First-principles data

When a polar o-phase (Pca21) HfO2 (111) film with 5 layers of metal ions and vacuum on both sides (polar axis c, Δn(O²⁻) = +1 at the positive face and −1 at the negative face per 45 Å² cell) is calculated with r2SCAN+rVV10 (remark: not checked against measurements; the k-mesh can miss a band edge), the electron affinity E_vac − E_C (bulk E_C, surface with positive bound polarization charge) is 1.42 eV.